Simulation summary

HSE06 hybrid DFT run on HfO2 [Pca21], C on O's site next to a vacancy of O, charge -1, spin 1/2, on the O site with 3 Hf at a mean 2.10 Å and the O site with 4 Hf at a mean 2.18 Å, about C1 symmetry, nucleus: Hf with 6 O at 2.09 to 2.29 Å and 1 C at 2.13 Å, 6.33 Å from the atom with the most spin (remark: hardly checked against measurements for such a metal; this charge is never the stable one; the electron may be partly the host's own; the orbital term is left out, and may be large; the isotropic part lacks core polarization) finished: smallest-magnitude principal value of the ¹⁷⁷Hf hyperfine tensor = 42.9 MHz, ¹⁷⁷Hf principal hyperfine coupling constant (middle by magnitude) = 43.9 MHz, largest-magnitude principal value of the ¹⁷⁷Hf hyperfine tensor = 48.0 MHz